Computed values

Within GGA-PBEsol, the (11-20) face of delafossite InAgO2 (6.6 Å thick layer) is found to have a valence band maximum below the vacuum level of 5.21 eV.
Within rev-vdW-DF2, a nanosheet of rhombohedral CrCl3 (2 layers thick) is found to have a valence band maximum below the vacuum level of 6.73 eV.
The (100) face of titanium vanadium oxide TiVO4 in No. 31 (4.4 Å thick layer) was studied in r²SCAN, where its valence band maximum below the vacuum level equals 5.73 eV.
Within HSE06@PBE, the (001) face of alpha-cristobalite GeO2 in No. 92 (7.2 Å thick layer) is found to have a valence band maximum below the vacuum level of 9.42 eV.
Within vdW-DF-cx, the (11-20) face of Ga2NP in No. 160 (5.3 Å thick layer) is found to have a valence band maximum below the vacuum level of 5.08 eV.
The (11-20) face of ordered Ga0.5Al0.5N in No. 156 (6.3 Å thick layer) was studied in LDA, where its valence band maximum below the vacuum level equals 6.13 eV.
Within LDA, a sheet of WS2 is found to have a valence band maximum below the vacuum level of 5.93 eV.
Within r²SCAN+D3(BJ), the (11-20) face of Li5NCl2 in No. 166 (7.2 Å thick layer) is found to have a valence band maximum below the vacuum level of 3.54 eV.
In experiments on AlN (P63mc), the ionisation energy is 9.5 eV (air-exposed epitaxial film, unchanged after sputter and anneal, synchrotron ARUPS). Within GGA-PBEsol, the (10-10) face of aluminum nitride AlN (8.1 Å thick layer) is found to have a valence band maximum below the vacuum level of 5.72 eV.
Within GGA-PBE, the (0001) surface of hexagonal LaCl3 in P63/m (8.8 Å film) is found to have a valence band maximum below the vacuum level of 7.22 eV.
The (110) face of zincblende CdO (9.0 Å thick layer) was studied in PBE+D3, where its valence band maximum below the vacuum level equals 5.66 eV.
Within AM05, the (11-20) face of mercury titanium nitride HgTiN2 in No. 156 (5.1 Å thick layer) is found to have a valence band maximum below the vacuum level of 4.20 eV.
Within HSE03, the (11-20) face of ZnSiN2 in No. 160 (9.2 Å thick layer) is found to have a valence band maximum below the vacuum level of 6.04 eV.
The (11-20) face of HfSiC2 in No. 156 (8.3 Å thick layer) was studied in GGA-PBEsol, where its valence band maximum below the vacuum level equals 3.87 eV.
A nanosheet of BiSbSe2Te was studied in WC, where its valence band maximum below the vacuum level equals 5.71 eV.
Within GGA-PBEsol, the (11-20) face of potassium platinum carbide K2PtC2 in No. 164 (7.6 Å thick layer) is found to have a valence band maximum below the vacuum level of 2.76 eV.